First-principles data

Be1 Ge2 Pt4 Si1 (P21, monoclinic), (10-1) slab | DFT-PBEsol | surface energy 1.23 J/m2
Rh5CuIn6 (Pmmn), (010) surface | r2SCAN+rVV10 | surface energy 1.36 J/m2
DyCu4Ag (F-43m) | DFT (r2SCAN) | density 9.87 g/cm³ | energy above competing phases -43 meV/atom | states at Fermi level 0.55 per eV per atom
Ge1 Lu3 O24 V7 W1 (P1, triclinic) | hybrid DFT (HSE06) | calculated band gap 2.54 eV
Mo1 W1 Zr1 (Imma, orthorhombic), (211) slab | DFT (r2SCAN) | work function 3.87 eV
Mo1 Se1 Ta1 (P4/nmm, tetragonal) | r2SCAN+rVV10 | volume 18.3 Å³/atom
VCu5Sn2 (Pm) | hybrid DFT (HSE06) | volume 15.0 Å³/atom
Y2O2(O2) (C2/m) | DFT (r2SCAN) | magnetic moment 0.00 μB/atom
LaRu3B2 (P6/mmm), (20-21) surface | DFT (r2SCAN) | surface energy 1.94 J/m2
Al18 Hf3 Mg1 Zn2 (Pmm2, orthorhombic) | DFT (r2SCAN) | density 4.95 g/cm³ | energy above competing phases 39 meV/atom | cohesive energy 3.88 eV/atom | states at Fermi level 0.30 per eV per atom
Al5 Cu12 In6 S24 Tl1 (C2, monoclinic) | DFT (r2SCAN) | electronic permittivity by r2SCAN 7.50
K1 N12 Na1 Sr4 Ta2 Ti4 (P4/nmm, tetragonal) | hybrid DFT (HSE06) | calculated band gap 1.32 eV